{"compound": "Mg-substituted polar orthorhombic Hf0.5Zr0.5O2 with Mg on 6.25% of cation sites and 3.12% of the O sites vacant to compensate it", "system": "epitaxially strained to the (001) plane of the polar phase at -2% biaxial strain, in its own lowest-energy orientation, single Hf15Zr15Mg2O62 SQS", "method": "PBEsol", "remark": "not checked against measurements", "energy relative to the polar Pca21 film [meV per formula unit]": -24.5}
{"compound": "monoclinic Hf0.25Zr0.75O2, space group P21/c, doped with lanthanum (6.25% of cation sites) and containing 1.56% compensating oxygen vacancies", "system": "relaxed lattice parameters and positions (zero stress), one Zr23Hf7La2O63 SQS, no configurational averaging", "method": "r²SCAN+rVV10", "remark": "not checked against measurements", "mean optical permittivity": 4.81}